DFT results

Calculations on randomly placed Ti atoms on Al sites in CuAl2 [I4/mcm] (6.2 per 100 lattice sites, or 9% of the Al sites) with DFT-PBEsol yield an atomic RMSD from ideal lattice sites of 0.12 Å and a max. principal strain vs. ideal crystal of equal volume, any cell, ±2 % points of 0.8 %.